Simulation summary

Q: What does HSE06 give for w-Al$_{0.75}$Sc$_{0.25}$N:B with B at 4.17% of cation sites (fully relaxed, single Al$_{34}$Sc$_{12}$B$_{2}$N$_{48}$ SQS) (remark: the same calculation in r2SCAN+rVV10 missed its lab check)?
A: The ε$_{xx}$^∞ (x ⊥ c) is 4.66 and the out-of-plane optical dielectric constant (parallel to c) is 4.87.

Q: What does r2SCAN+rVV10 give for w-GaN:Gd with Gd at 8.33% of cation sites ((0001) thin film under 0% biaxial strain, one quasirandom Ga$_{44}$Gd$_{4}$N$_{48}$ supercell) (remark: this method missed its lab check)?
A: The ε$_{xx}$^∞ (x ⊥ c) is 5.65 and the out-of-plane optical dielectric constant (parallel to c) is 5.79.

Q: What does r²SCAN give for Ca-Si co-doped wurtzite AlN with 8.33% Ca and 8.33% Si on the cation sites ((0001) thin film under +1% biaxial strain, one quasirandom Al$_{40}$Ca$_{4}$Si$_{4}$N$_{48}$ supercell) (remark: the same calculation in r2SCAN+rVV10 missed its lab check)?
A: The ε$_{xx}$^∞ (x ⊥ c) is 4.36 and the out-of-plane optical dielectric constant (parallel to c) is 4.51.

Task: estimate the r2SCAN+rVV10 result for GaN (wurtzite), Zr content 12.5% of cation sites, compensating cation vacancies 4.17% of cation sites (fully relaxed, single Ga$_{40}$Zr$_{6}$N$_{48}$ SQS) (remark: this method missed its lab check).
Answer: ε$_{xx}$^∞ (x ⊥ c) 5.71 and out-of-plane optical dielectric constant (parallel to c) 5.84

Task: estimate the r²SCAN result for Mg-Ta co-doped wurtzite AlN with 25% Mg and 12.5% Ta on the cation sites ((0001) thin film under +1% biaxial strain, one quasirandom Al$_{30}$Mg$_{12}$Ta$_{6}$N$_{48}$ supercell) (remark: the same calculation in r2SCAN+rVV10 missed its lab check).
Answer: ε$_{xx}$^∞ (x ⊥ c) 4.74 and out-of-plane optical dielectric constant (parallel to c) 5.09

Q: What does GGA-PBEsol give for w-Al$_{0.83}$Sc$_{0.17}$N:La with La at 12.5% of cation sites (fully relaxed, single Al$_{34}$Sc$_{8}$La$_{6}$N$_{48}$ SQS) (remark: the same calculation in r2SCAN+rVV10 missed its lab check)?
A: The ε$_{xx}$^∞ (x ⊥ c) is 5.82 and the out-of-plane optical dielectric constant (parallel to c) is 6.02.

Q: What does r2SCAN+rVV10 give for Ca-Nb co-doped wurtzite GaN with 33.3% Ca and 16.7% Nb on the cation sites (fully relaxed, single Ga$_{24}$Ca$_{16}$Nb$_{8}$N$_{48}$ SQS) (remark: this method missed its lab check)?
A: The ε$_{xx}$^∞ (x ⊥ c) is 6.11 and the out-of-plane optical dielectric constant (parallel to c) is 6.17.

Task: estimate the GGA-PBEsol result for wurtzite Al0.67Sc0.33N with B on 12.5% of the cation sites (stress-free, one quasi-random Al26Sc16B6N48 cell) (remark: the same calculation in r2SCAN+rVV10 missed its lab check).
Answer: ε$_{xx}$^∞ (x ⊥ c) 5.69 and out-of-plane optical dielectric constant (parallel to c) 5.89

Task: estimate the r2SCAN+rVV10 result for Na-Ga co-doped wurtzite ZnO with 16.7% Na and 16.7% Ga on the cation sites (fully relaxed, single Zn$_{32}$Na$_{8}$Ga$_{8}$O$_{48}$ SQS) (remark: this method missed its lab check).
Answer: ε$_{xx}$^∞ (x ⊥ c) 4.09 and out-of-plane optical dielectric constant (parallel to c) 4.17

Task: estimate the LDA result for wurtzite AlN with In on 8.33% of the cation sites ((0001) film at -3% biaxial strain, one quasi-random Al44In4N48 cell) (remark: the same calculation in r2SCAN+rVV10 missed its lab check).
Answer: ε$_{xx}$^∞ (x ⊥ c) 4.58 and out-of-plane optical dielectric constant (parallel to c) 4.89

Q: What does LDA give for Zn-Hf co-doped wurtzite GaN with 8.33% Zn and 8.33% Hf on the cation sites (fully relaxed, single Ga$_{40}$Zn$_{4}$Hf$_{4}$N$_{48}$ SQS) (remark: the same calculation in r2SCAN+rVV10 missed its lab check)?
A: The ε$_{xx}$^∞ (x ⊥ c) is 6.01 and the out-of-plane optical dielectric constant (parallel to c) is 6.26.

Task: estimate the r²SCAN result for Ga-La co-doped wurtzite AlN with 16.7% Ga and 16.7% La on the cation sites (fully relaxed, single Al$_{32}$Ga$_{8}$La$_{8}$N$_{48}$ SQS) (remark: the same calculation in r2SCAN+rVV10 missed its lab check).
Answer: ε$_{xx}$^∞ (x ⊥ c) 5.35 and out-of-plane optical dielectric constant (parallel to c) 5.41